Calculated properties

We ran DFT (r2SCAN) on an H atom (of a hydroxyl; nearest O at 0.969 and 1.99 Å; its O has Ga at 1.96 Å (which has 5 O), Zn at 2.06 Å (3 O)) at interstitial H (charge -1; as a hydroxyl; nearest metals Zn at 2.5 Å, Ga at 2.5 Å, Ga at 2.6 Å, Zn at 2.9 Å and Ga at 3.1 Å) in a-InGaZnO (In:Ga:Zn = 1:2:1) (remark: such values missed their lab check, which had only other elements; a learned potential made the glass; it may ionize in a larger cell; metals trap two of the electrons, and in HSE06 such forms are almost never as stable as charge +1; includes a lasting rearrangement of the glass) and found that its ²H NMR quadrupolar coupling parameter C_Q is 0.282 MHz and its asymmetry η$_{Q}$ of the quadrupole coupling tensor is 0.02.
When an O atom (bonded to 1 Ga and 2 Zn; to 1 Ga and 3 Zn without the defect; 2.82 Å from the defect) at an O vacancy holding two H (charge +2; as one H on metal and a hydroxyl; the missing O was bonded to 2 Ga and 1 Zn; nearest metals Zn at 1.7 Å, Ga at 1.8 Å, Ga at 3.1 Å, Ga at 3.3 Å and Ga at 3.3 Å) in a-GaZnO (Ga:Zn = 2:1) is calculated with LAK on r2SCAN geometries (remark: such values missed their lab check; a learned potential made the glass; includes a lasting rearrangement of the glass), the ¹⁷O quadrupole coupling constant (C_Q) is 4.25 MHz.
We ran hybrid DFT (HSE06) on Si_Sn in a puckered SnS single layer without substrate (remark: the defect holds the carrier little better than the perfect sheet does; the same atoms are lower as another defect; an unsure charge correction; such values missed their lab check) and found that its (0/-2) charge transition level above the VBM is 2.29 eV, its (0/-2) charge transition level below the CBM is -0.06 eV and its ε(0/-2) vs. vacuum is -2.92 eV.
We ran PBEsol ΔSCF on r2SCAN+rVV10 geometries on a surface Ti atom (bonded to 5 O, and to O of the adsorbate; 0.7 Å below the adsorbate-free surface's top heavy atom) beside intact adsorbed acetone on TiO$_{2}$(101) (anatase, clean surface) (at a coverage of 0.86/nm²) (remark: less sure for a transition metal in a compound) and found that its titanium 2p3/2 core-electron binding energy shift (ΔCEBE) from the same level in the substrate is 0.06 eV.